First-principles data

* vanadium silicide V5Si3 (P63/mcm, #193), antimony substitutional on silicon (Sb(Si)), site fraction 1/12: LDA N(E) within ~0.4 eV of E_F 0.864 states/eV per atom, total spin moment per cell 0.000 Bohr magnetons, max. atomic spin moment m_s 0.000 Bohr magnetons
* Ba2Nb5O9 (P4/mmm): LDA N(E) within ~0.4 eV of E_F 0.203 states/eV per atom